First-principles data

the gas-phase reaction cyclo[C(CHCHO)CHCHCHCH] → cyclo[C(CHCO)CHCHCHCH] + H
functional: a collision-limit estimate on PBE0-D3(BJ) with Lindemann falloff
remark: not checked against measurements
log10 of the upper limit to the rate constant in s⁻¹ at 300 °C in 100 Pa of N2: -9.5

the gas-phase reaction CH3C(CH3)NCHCH2 → CH3C(CH3)N + CH2CH
functional: a collision-limit estimate on CCSD(T)//PBE0-D3(BJ) with Lindemann falloff
remark: not checked against measurements
log10 of the upper limit to the rate constant in s⁻¹ at 300 °C in 100 Pa of N2: -13.5

gas-phase reaction Nb(CH3)3Cl2 → Nb(CH3)3Cl + Cl
functional: a collision-limit estimate on ωB97M(2)//PBE0-D3(BJ) with Lindemann falloff
remark: not checked against measurements
log10 of the upper limit to the rate constant in s⁻¹ at 300 °C in 100 Pa of N2: -16.4

gas-phase reaction CH3C(CH2)CH3 → CH3C(CH2)CH2 + H
functional: a collision-limit estimate on CCSD(T)//PBE0-D3(BJ) with Lindemann falloff
remark: not checked against measurements
log10 of the upper limit to the rate constant in s⁻¹ at 300 °C in 100 Pa of N2: -16.8